Computed values

Formula  Symmetry  Case  Method  Remark  Result
triclinic HfS₂Se₄TiZr  P1̄, no. 2  -  HSE06+D3(BJ)  doubtful: it includes the strain energy of another functional's geometry  ΔE_f -1.54 eV atom⁻¹
Hf4ZrRh  P4/mmm  (110) surface, 6.8 Å film  r²SCAN  -  density of states within about 0.2 eV of the Fermi energy 1.209 states/eV per atom
hexagonal GeMn₂(101̄0) surface  P6̄2m, no. 189  16.7 Å thick film  r²SCAN  -  density of states within about 0.2 eV of the Fermi energy 0.514 states/eV per atom; spin polarization near E_F -42.14 %; largest local spin magnetic moment μ_spin 3.848 μB
NbMo3N4  P3m1  -  HSE06  -  density of states within about 0.4 eV of the Fermi energy 0.277 states/eV per atom
trigonal Cd₅HgS₃Se₃  P3m1, no. 156  neutral Se vacancy (V_Se) (next to 3 Cd and 1 Hg), supercell of 48 atoms  HISS+SOC  -  computed maximum bandgap in the neighbourhood of the Fermi energy 1.421 eV; computed ε(lowest unoccupied) − ε(highest occupied) 1.421 eV
orthorhombic GaIn₃N₅Sc(100) surface  Imm2, no. 44  6.9 Å thick film  MACE-MPA-0 (machine-learned potential)  doubtful: the cells may differ in a second way, such as a distortion that only some of them made, so their differences needn't come from the stated change  surface energy σ 1.21 J m-2
tetragonal La₄Si₄Ti₃Zr  I4̄2m, no. 121  -  r²SCAN  -  atomic volume 23.3 Å^3/atom
orthorhombic NiPtSi₂  Pmn2₁, no. 31  -  LDA (VWN)  -  density of states within about 0.4 eV of the Fermi energy 0.292 states/eV per atom
orthorhombic Al₆CuRh₅  Immm, no. 71  -  r²SCAN  -  atomic volume 13.2 Å^3/atom
cubic AuLa₄Pt₃  Pm3̄m, no. 221  neutral Au-on-La antisite defect (Au_La) (next to 2 Au and 4 Pt), 32-atom host supercell, chemical potentials taken from the elemental phases  HSE06  doubtful: it includes the strain energy of another functional's geometry  defect formation enthalpy ΔH_f 2.05 eV
tetragonal InRu₃Zr₂  P4/mmm, no. 123  Ru-site Ni (Ni_Ru) (next to 6 Ru and 8 Zr), on 1 of 12 sublattice sites  r²SCAN  -  cell parameter a 3.258 angstrom; lattice parameter c 9.596 angstrom; average nearest-neighbor distance at the 14-coordinate dopant site 3.002 angstrom; ΔV_atom/V_atom -0.251 %
MnFe7  Cmmm  (100) surface, 4.2 Å film  HSE06  -  net magnetization 3.17 μB per atom
orthorhombic BHf₂N(001) surface  Cmcm, no. 63  9.5 Å thick film  r²SCAN  -  surface energy σ 2.72 J m-2
rhombohedral LuO₃Y(112̄0) surface  R3c, no. 161  5.7 Å thick film  PBEsol  -  computed direct gap E_g,dir 3.542 eV
Hf2AlGa5  Cmmm  -  LDA  doubtful: it includes the strain energy of another functional's geometry  ΔE_f -0.42 eV atom⁻¹
Cs2PbTe2  C2/c  P substituting for Te, 1 in 12  HSE06  -  ΔE_sub 2.23 eV
triclinic AsCuO₂  P1̄, no. 2  -  LDA+U  -  average electron effective mass 0.85 m₀
trigonal CoScZn  P31m, no. 157  neutral Co-on-Zn antisite defect (Co_Zn), supercell of 27 atoms  PBEsol  -  average outward displacement of the defect's nearest neighbors -0.162 angstrom; max. displacement of host atoms 0.243 angstrom
monoclinic O₇Sr₂V₂(110) surface  C2/m, no. 12  5.9 Å thick film  PBEsol  -  surface energy σ 0.57 J m-2
monoclinic Mo₂S₂SeTe  Pm, no. 6  free-standing 2D crystal, 3L  r²SCAN+D3(BJ)  doubtful: the gap is so narrow that the bands may be inverted  directional harmonic mean hole mass ⟨1/m_h*⟩⁻¹ 2.940 m₀
monoclinic Al₄As₃Sb  Cm, no. 8  As-site S (S_As) (site 3 of 4), on 1 of 12 sublattice sites  WC  doubtful: it includes the strain energy of another functional's geometry  ΔE_sub 0.12 eV
Hf5S5Se3Te2  Cm  neutral Se-on-Te antisite (site 1 of 2), 30-atom cell, from the pure elements  LDA  doubtful: it includes the strain energy of another functional's geometry  defect formation enthalpy ΔH_f -0.71 eV
orthorhombic PdScSi(001) surface  Pnma, no. 62  3.7 Å thick film  r²SCAN  -  density of states within about 0.2 eV of the Fermi energy 0.732 states/eV per atom
half-Heusler GePtTi  -  Ti-site La (La_Ti), on 1 of 8 sublattice sites  HSE06  doubtful: the moment doesn't fit the electron count, so bands are partly filled on this k-mesh  computed maximum bandgap in the neighbourhood of the Fermi energy 1.167 eV; computed ε(lowest unoccupied) − ε(highest occupied) 0.000 eV; total spin magnetic moment of the cell 0.749 μB; largest local spin magnetic moment μ_spin 0.078 μB